DFT results

formula  symmetry  system  method  remark  result
intralayer Co interstitial in free-standing monolayer 2H-MoSe₂  -  -  rev-vdW-DF2  the same atoms are lower as another defect; such values missed their lab check  (+1/0) thermodynamic transition level above the valence band edge -0.07 eV; (+1/0) thermodynamic transition level below the conduction band edge 1.56 eV; absolute (+1/0) transition level (vacuum level = 0) -5.60 eV; (0/-1) thermodynamic transition level above the valence band edge 0.85 eV; (0/-1) thermodynamic transition level below the conduction band edge 0.64 eV; absolute (0/-1) transition level (vacuum level = 0) -4.68 eV
hafnium dioxide (HfO₂)  Pca2₁  niobium dopant on a hafnium site  DD-RSH-CAM  less sure for a partly filled d or f shell; an unsure finite-size correction; a charge may not be stable; the carriers may be the host's own; this method missed its lab check  (-4/-5) thermodynamic transition level above the valence band edge 6.48 eV; (-4/-5) thermodynamic transition level below the conduction band edge 0.63 eV
4H-silicon carbide  P6₃mc  pair made of a boron dopant on a silicon site and a boron dopant on a carbon site, most stable geometry for each charge state  HSE  not checked against measurements  (0/-1) thermodynamic transition level above the valence band edge 1.46 eV; ∂(ε(0/-1) − E_VBM)/∂P -7 meV/GPa; pressure derivative of the (0/-1) level depth below the conduction-band minimum 10 meV/GPa
diamond-cubic germanium  Fd3̄m  niobium on a lattice site  r2SCAN with HSE06 band edges  an unsure finite-size correction; spin-orbit coupling matters here, and is left out; less sure for a partly filled d or f shell; this method missed its lab check  (+1/0) thermodynamic transition level above the valence band edge 0.19 eV; (+1/0) thermodynamic transition level below the conduction band edge 0.57 eV